First-principles data

Task: estimate the r²SCAN+rVV10 result for a gain peak (mostly the O-H stretch of weakly hydrogen-bonded OH bonded to Si; the highest in wavenumber of 3 such) in the infrared difference spectrum (after less before, reacting groups only, field normal to the surface, 20 cm-1 line width) of the step Hf-O-H* + ZrCl4 → Hf-O-ZrCl3* + HCl (earlier: HfCl4 binds at O-H and loses Cl as HCl, then H2O replaces the grafted group's Cl with OH, releasing HCl (three times)) on OH-terminated α-cristobalite SiO₂(101) with 4.9 single Si-OH groups per nm² (1.6 nm² supercell) (remark: such values missed their lab check in r2SCAN+rVV10; the product may have lower forms).
Answer: vibrational frequency in the harmonic approximation 3777 cm^-1